DFT results

Compound & Space group & System & Functional & Remark & Result \\
\hline
aluminium nitride (AlN) & P6₃mc & B4 structure, compression ∥ [0001], uniaxial stress state & DFT (PBEsol) & - & compressive Cauchy stress at a compressive strain of 10% 14.1 GPa \\
reaction Pt(C₂H₄)(CO)₂(g) + e⁻ → Pt(CO)₂⁻(g) + C₂H₄⁺(g) + e⁻ & - & - & B2GP-PLYP-D3(BJ)//ωB97X-D3(BJ) & not checked against measurements & thermochemical threshold at 0 K 10.54 eV \\